Computed values

Q: What does the bands' velocities (r2SCAN, with PBEsol's spin-orbit correction) give for HfTiB4 (hafnium titanium boride) (P6/mmm) (spin-orbit: if heavy)?
A: The r2SCAN plasma frequency is 4.06 eV.